Calculated properties

When Pb2GaNbO6 in R3 is calculated with DFT-HSE06, the theoretical band-gap energy is 3.7 eV.
When Ni2Te in C2/m is calculated with DFT-r2SCAN, the theoretical band-gap energy is 0.0 eV.
When CaNiO3 in Pnma is calculated with DFT-r2SCAN, the theoretical band-gap energy is 1.6 eV.
When Hf2N3H2 in R-3m is calculated with rev-vdW-DF2, the theoretical band-gap energy is 0.0 eV.
When Pb12Ti11TcO35F in P4mm is calculated with DFT-r2SCAN, the theoretical band-gap energy is 1.4 eV.
When NaAgNi2V2O8 in P2_1/m is calculated with DFT-HSE06, the theoretical band-gap energy is 3.5 eV.
We ran an optimally tuned hybrid with spin-orbit coupling on ordered Mg0.8Cd0.2S in I-4 and found that its theoretical band-gap energy is 5.0 eV.
We ran DFT-HSE06 on K3SbO3 in P2_13 and found that its theoretical band-gap energy is 4.5 eV.
When alpha-Na3PO4 is calculated with DFT-HSE06, the theoretical band-gap energy is 5.8 eV.
When RaHgTe2 in I4/mcm is calculated with an optimally tuned hybrid with spin-orbit coupling, the theoretical band-gap energy is 2.3 eV.
We ran DFT-HSE06 on WSi2O7 in P4_22_12 and found that its theoretical band-gap energy is 4.8 eV.
We ran DFT-HSE06 on PbCu2S3 in Cc and found that its theoretical band-gap energy is 0.0 eV.
We ran DFT-HSE06 on K4SnF3 in I-43m and found that its theoretical band-gap energy is 2.8 eV.
We ran r²SCAN+D4 on CuScHfGe2Se6 in Pmn2_1 and found that its theoretical band-gap energy is 0.9 eV.
When NdCuO3 in Pnma is calculated with DFT-r2SCAN (remark: 4f levels left out), the theoretical band-gap energy is 0.3 eV.
When La7BiO12 in R-3 is calculated with DFT-HSE06, the theoretical band-gap energy is 4.1 eV.